Co3Si6H [P-3m1] | r2SCAN meta-GGA | mass that the first step takes up as Cu: 220.2 %
AcCoSi [P213] | r2SCAN meta-GGA | mass that the first step takes up as Cu: 20.2 %
orthorhombic YCoSi [Pnma] | r2SCAN meta-GGA | mass that the first step takes up as Cu: 90.3 %